First-principles data

Calculations on SrHgSn (P6₃mc, No. 186) with HSE06 yield a cell volume per atom of 29.1 Å³ per atom.
Calculations on Zr₃V₂CN₄ (P3m1, No. 156) with r²SCAN yield a theoretical Eg of 0.00 eV.
With HSE06, we obtain for LiHSe (R3m, No. 160) a theoretical Eg of 3.11 eV.
With r²SCAN, we obtain for Cr3Si-type Nb₃Rh (+1% (111) biaxial strain) a unit-cell parameter a of 5.164 Å, a crystallographic density Dx of 9.206 g/cm3, a mean distance to the closest neighbouring atom of 2.654 Å, a shortest Rh nearest-neighbour distance of 2.869 Å, a longest Rh bond length in the first coordination shell of 2.905 Å and a perpendicular strain ε⊥ along the (111) normal of -1.062 %. In experiments on unstrained Nb3Rh (A15, Pm-3n), a = 5.12 Å.